First-principles data

r2SCAN+rVV10 predicts that Sc2Si4O11 [P-1] (uniaxially strained by -0.8% along [100]) (remark: doubtful) has an orientationally averaged effective hole mass (harmonic average) of 5.538 m0. r²SCAN predicts that Mn2SnAl [P4/mmm] (remark: doubtful: it relaxed to a cell whose proportions differ from the given one's by over 8%) has a D(E) averaged from about 0.2 eV below to about 0.2 eV above E_F of 0.656 states/eV per atom, an average electron speed at the Fermi level of 3.883 10⁵ m/s, a near-E_F spin polarization of -56.91 % and a largest atomic spin magnetic moment of 3.412 μB. GGA-PBEsol gives Fe5Co2Pd [I-4m2] a mean nearest-neighbour distance of 2.436 Å, a lattice constant a of 3.980 Å and a cell parameter along the c axis of 11.69 Å. r²SCAN gives rutile VO2 [P42/mnm] (+1.12% shear strain between [110] and [001]) a D(E) averaged from about 0.2 eV below to about 0.2 eV above E_F of 0.457 states/eV per atom, a near-E_F spin polarization of 100 %, a largest atomic spin magnetic moment of 0.960 μB, a strain energy of 0.503 meV/atom and a shearing stress of 1.464 GPa. r2SCANh gives NaPbCoH6 [Cm] a theoretical direct gap E_g,dir of 2.965 eV. rVV10 gives W3ZrS6Te2 [Imm2] a D(E) averaged from about 0.4 eV below to about 0.4 eV above E_F of 0.440 states/eV per atom. OFR2 gives Cd2Zn5Te7 [R3m] (remark: doubtful: it includes the strain energy of another functional's geometry) an E_form of -0.47 eV/atom. rev-vdW-DF2 predicts that AuS2Br [C2221] has a CBM effective mass of 0.38 m0. MACE-MPA-0 (machine-learned potential) gives PtAu2Cu4 [Cmmm] an E_form of -0.04 eV/atom. GGA-PBEsol predicts that Pt4CoAl5 [P4/mmm] (lattice parameters set to Rh4CoAl5 values) has a magnetic moment per atom of 0.06 μB per atom. r²SCAN gives MnP-type PdGe [Pnma] a D(E) averaged from about 0.2 eV below to about 0.2 eV above E_F of 0.230 states/eV per atom, an isotropic shear modulus μ (Hill approximation) of 52.04 GPa, a Hill Young's modulus E_H of 138.6 GPa, a ν_H of 0.331, a polycrystalline longitudinal sound velocity of 4.733 km s⁻¹ and a transverse sound velocity v_t of the polycrystalline aggregate of 2.377 km s⁻¹. HSE06 predicts that neptunium(III) bromide (NpBr3) [P63/m] ((0001) in-plane biaxial strain of +2.4%, no out-of-plane cell relaxation) has a largest atomic spin magnetic moment of 3.850 μB, a strain energy of 5.853 meV/atom and an average in-plane normal stress (+ tensile, − compressive) of 1.185 GPa. MACE-MPA-0 (machine-learned potential) gives NbW2CrN2 [P4mm] an elastic constant C44 of 91.91 GPa, a ν_H of 0.348, a polycrystalline longitudinal sound velocity of 5.983 km s⁻¹, a transverse sound velocity v_t of the polycrystalline aggregate of 2.886 km s⁻¹ and a Debye temperature from elastic constants of 427.0 K. LAK gives CaPdAs [P-6m2] a D(E) averaged from about 0.2 eV below to about 0.2 eV above E_F of 0.458 states/eV per atom and an average electron speed at the Fermi level of 6.335 10⁵ m/s. r2SCAN+rVV10 predicts that ordered W0.5Mo0.5AsBr [P3m1] (biaxially strained by -2% in the (0001) plane) has a V/N of 20.0 Å3/atom. GGA-PBEsol predicts that SrCuTeF [P4/nmm] (remark: doubtful: the cell is unstable against strain in DFT) has an elastic constant C11 of 116.9 GPa, an elastic constant C12 of 28.95 GPa, an elastic constant C13 of 44.90 GPa, an elastic constant C33 of 65.66 GPa and an elastic constant C44 of -233.3 GPa. HSE06 gives Mg5Zr4 [I4/mmm] a B_0 of 61 GPa. GGA-PBEsol gives Sc2V2O7 [C2/m] (no spin) a V/N of 12.5 Å3/atom. HSE06 predicts that hafnium lead carbide MAX phase (remark: doubtful: it includes the strain energy of another functional's geometry) has an E_form of -0.77 eV/atom. In experiments on unstrained Ni (fcc, Fm-3m), the saturation moment per atom is 0.61 μB. TPSS gives face-centered cubic nickel (uniaxially strained by -0.75% along [111]) a magnetic moment per atom of 0.64 μB per atom. rVV10 predicts that ordered SnTe0.25S1.75 [P3m1] has an E_form of -0.42 eV/atom. GGA-PBEsol gives PbCd3S3Se [R3m] (at 6 GPa) a theoretical energy gap of 1.03 eV. Experiment gives Ge (Fd-3m) a bulk modulus of 77.2 GPa. GGA-PBEsol predicts that hexagonal-diamond germanium has a B_0 of 66 GPa. PBEsol+SOC predicts that AlB2-type chromium diboride [P6/mmm] (biaxially strained by -1.5% in the (0001) plane) has a magnetic moment per atom of 0.25 μB per atom.